DFT results

[r2SCAN meta-GGA] In at the [-111] Σ13 (431) symmetric tilt grain boundary in bcc Mo, substituting on the most open Mo site, one solute atom per 1.01 nm² (remark: this method missed its lab check): segregation energy relative to a substitutional site in bulk Mo (negative = favorable segregation) = -0.79 eV